DFT results

## Cd3Zn3SeTe5 (space group P3m1), +3% uniaxial strain along [0001], other dimensions held
PET-MAD-S 1.6+D3(BJ) (machine-learned potential) results
remark: without LO-TO splitting
highest zone-center phonon: 211 cm-1

## LaFClI (space group R3m), -1.5% biaxial strain in the (0001) plane
PBEsol+D3 results
volume: 26 Å³/atom

## tetragonal Cd₂AsI (space group I4̄2d)
r2SCAN meta-GGA results
lowest optical phonon at the zone centre (negative if imaginary): 27.12 cm⁻¹

## monoclinic YSc₂In₃S₆ (space group C2/m)
DFT-LDA results
calculated smallest direct gap: 1.054 eV

## tetragonal KNa₂AsO₄ (space group I4̄2m)
PBEsol+D3(BJ) results
volume: 14 Å³/atom

## tetragonal Ca₃Ga₂O₆ (space group I4/mmm), P = 6 GPa
r2SCAN meta-GGA results
volume: 12 Å³/atom

## trigonal Ta₃V₂CN₄ (space group P3m1)
r2SCAN meta-GGA results
resistivity from phonons at 300 K (in the basal plane): 21.62 μΩ cm
electron-phonon coupling constant λ: 0.293
electrons' mean free path at 300 K: 7.061 nm

## cubic titanium orthosilicate (space group F4̄3m), biaxial ε_∥ = +1.5%, (001) plane
r2SCAN meta-GGA results
density: 1.875 g/cm³
mean distance to the nearest neighbour: 1.653 Å
shortest distance from Ti to its first shell of neighbours: 1.806 Å
longest distance from Ti to its first shell of neighbours: 1.806 Å
strain normal to the (001) plane: -2.277 %